B7NP6 (I-4m2)
functional: GGA-PBEsol
atomic volume: 10.7 Å³ per atom

Ti2In (P6_3/mmc)
functional: HSE06
remark: doubtful: it includes the strain energy of another functional's geometry
heat of formation: -0.14 eV/atom